{"formula": "HfSnS4", "sg": "C2/m", "xc": "DFT (LDA)", "N(E) within ~0.4 eV of EF [states/eV per atom]": 0.131}
{"formula": "HfSeTe", "case": "ultrathin sheet", "xc": "DFT-PBEsol", "a-axis length [Å]": 3.790, "z_max − z_min of the atomic positions [Å]": 3.351}
{"formula": "TiSnS4", "sg": "Imma", "case": "(110) face, 5.0 Å thick film", "xc": "DFT (LDA)", "surface energy σ [J/m²]": 0.48}
{"formula": "ordered TlIn0.5Ga0.5Se2", "sg": "I-42m", "xc": "DFT (r2SCAN)", "remark": "doubtful: it includes the strain energy of another functional's geometry", "ΔE_mix vs. I4/mcm TlInSe2 and I4/mcm TlGaSe2 [meV atom⁻¹]": 1.108}
{"formula": "ordered Mo0.25W0.75", "sg": "Fm-3m", "xc": "EAM (force field)", "cell volume per atom [Å3/atom]": 15.9}
{"formula": "Hf3NbC4", "sg": "R-3m", "case": "neutral Nb-on-Hf antisite (site 1 of 2), 32-atom cell", "xc": "DFT (r2SCAN)", "mean radial displacement of the defect's first coordination shell (positive outward) [Å]": -0.028, "max. displacement of host atoms [Å]": 0.030}
{"formula": "HfSi3O8", "sg": "Immm", "xc": "DFT-PBEsol", "ΔEf [eV atom⁻¹]": -2.76}
{"formula": "NiCu2", "sg": "Fm-3m", "case": "(111) face, 19.0 Å thick film", "xc": "WC", "theoretical bandgap [eV]": 0.00}
{"formula": "YSc2InAlN5", "sg": "Imm2", "case": "(010) face, 9.2 Å thick film", "xc": "DFT (r2SCAN)", "⟨dNN⟩ [Å]": 2.183, "slab thickness between the outermost nuclei [Å]": 7.085, "min. internuclear distance [Å]": 2.020}
{"formula": "cubic boron monoarsenide", "case": "Sn dopant on an As site (SnAs), 1 out of 16", "xc": "DFT-PBEsol", "a-axis length [Å]": 4.804, "average of the 4 shortest interatomic distances from the doping site [Å]": 2.214, "volume change per atom [%]": 1.656}
{"formula": "ordered LiCl0.6Br0.4", "sg": "R-3m", "case": "S dopant on a Br site (SBr), 1 out of 8", "xc": "RPBE", "remark": "doubtful: the moment doesn't fit the electron count, so bands are partly filled on this k-mesh", "theoretical width of the largest electronic gap close to EF [eV]": 5.015, "theoretical E_gap (HOMO-LUMO) [eV]": 0.000}
{"formula": "Ag2PdH4", "sg": "I4/mmm", "xc": "SevenNet-0 (machine-learned potential)", "remark": "doubtful: it relaxed to a cell whose proportions differ from the given one's by over 8%", "modulus of rigidity (Hill average) [GPa]": 16.29, "Young's modulus (Voigt–Reuss–Hill average) [GPa]": 45.63, "C11 [GPa]": 114.6, "C12 [GPa]": 55.71, "C13 [GPa]": 60.36, "C33 [GPa]": 105.6}
{"formula": "PtPdGe2", "sg": "Pmn21", "xc": "PET-MAD-S 1.6 (machine-learned potential)", "lowest optical phonon frequency at Γ (imaginary shown as negative) [cm-1]": 62.95}
{"formula": "nickel monosilicide", "case": "(001)-cut slab, thickness ≈ 8 Å, Ge substituted for the outermost Si", "xc": "DFT-PBE", "⟨dNN⟩ [Å]": 2.297, "z_max − z_min of the atomic positions [Å]": 7.715, "nearest-neighbor distance between a substituted site and the rest of the film [Å]": 2.394}
{"formula": "Sn2SSe", "sg": "R-3m", "case": "(11-20) surface, 4.1 Å film", "xc": "DFT-PBEsol", "surface energy σ [J/m²]": 0.21}
{"formula": "Ta2NbN3", "sg": "Amm2", "case": "(010) face, 4.4 Å thick film", "xc": "DFT-PBEsol", "workfunction [eV]": 4.12}
{"formula": "ordered Ge0.5Si0.5O2", "sg": "P21/c", "xc": "HSE06@PBE", "theoretical bandgap [eV]": 4.96}
{"formula": "elemental silver", "sg": "R-3m", "case": "(10-11) face, 4.9 Å thick film", "xc": "DFT-PBEsol", "surface energy σ [J/m²]": 1.02, "expt.": "Ag (Fm-3m): mean surface energy 1.14 J/m² (crystal-vapour)"}
{"formula": "Nb2Cr2CN", "sg": "P21/m", "xc": "hybrid DFT (HSE06)", "theoretical bandgap [eV]": 0.00}
{"formula": "ilmenite-type lithium metatantalate", "xc": "HSE06@PBE", "theoretical bandgap [eV]": 6.26, "expt.": "LiTaO3 (R3c): band gap 4.8 eV"}
{"formula": "Be3Ni", "sg": "I4/mmm", "xc": "PET-OMat-S (machine-learned potential)", "ΔEf [eV atom⁻¹]": -0.31}
{"formula": "ordered Bi2Se0.5S2.5", "sg": "Pm", "case": "ultrathin sheet, 2L", "xc": "HSE06@PBE", "theoretical lowest direct band-gap energy E_dir [eV]": 1.098}
{"formula": "Sr2CaF6", "sg": "P-3m1", "case": "(11-20) face, 5.9 Å thick film", "xc": "DFT-PBEsol", "electron affinity [eV]": 0.67}
{"formula": "ordered Ge0.5SiSn0.5C", "sg": "Imm2", "case": "(100) face, 7.8 Å thick film", "xc": "PET-OMat-S (machine-learned potential)", "surface energy σ [J/m²]": 1.50}
{"formula": "Na2LiGa3S3Se3", "sg": "P31m", "case": "(10-10) face, 11.1 Å thick film", "xc": "PBE+D3(BJ)", "remark": "doubtful: it includes the strain energy of another functional's geometry", "surface energy σ [J/m²]": 0.34}
{"formula": "SnSi3Ge4", "sg": "Amm2", "case": "Bi substituting for Ge (next to 4 Si), under -2.4% of biaxial strain in the (010) plane ({110} on the underlying cubic axes), 25% Bi", "xc": "DFT-PBE", "a-axis length [Å]": 3.969, "cell length b [Å]": 8.988, "lattice parameter c [Å]": 11.26, "average of the 4 shortest interatomic distances from the doping site [Å]": 2.747, "volume change per atom [%]": 9.169}
{"formula": "NbWSSe3", "sg": "P3m1", "case": "Bi dopant on a Se site (BiSe) (site 1 of 3), 1 out of 12", "xc": "optB88-vdW", "N(E) within ~0.4 eV of EF [states/eV per atom]": 0.321}
{"formula": "γ-cuprous iodide", "sg": "F-43m", "case": "neutral Cu monovacancy (VCu), Cu-rich limit, 32-atom supercell", "xc": "DFT (LDA)", "E_f [eV]": -0.82}
{"formula": "ordered Ba0.5Sr0.5Cu2O2", "sg": "I-4m2", "xc": "rigid-ion Morse (force field)", "remark": "doubtful: it relaxed to a cell whose proportions differ from the given one's by over 8%", "cell volume per atom [Å3/atom]": 14.9}
{"formula": "ordered Hf0.75Zr0.25O2", "sg": "Amm2", "case": "neutral O monovacancy (VO) (site 2 of 6), 24-atom supercell, elemental reference states", "xc": "DFT-PBEsol", "E_f [eV]": 6.31}
{"formula": "TaW", "sg": "Cmmm", "xc": "DFT-PBE", "cell volume per atom [Å3/atom]": 17.0}
{"formula": "MoCoSi", "case": "(110) film, about 8 Å thick (on the ordered crystal's own axes)", "xc": "AM05", "ionisation energy [eV]": 4.71}